First-principles data

D019 Fe$_{3}$Ga (No. 194), Ni substitutional on Fe (NiFe), site fraction 1/18 | DFT (r2SCAN) | average DOS within approximately ±0.4 eV of the Fermi level: 0.592 states/eV per atom | electron spin polarization in an energy window around E$_{F}$: -41.94 % | net μ$_{spin}$ per cell: 43.04 μB | maximum site-projected spin moment: 2.722 μB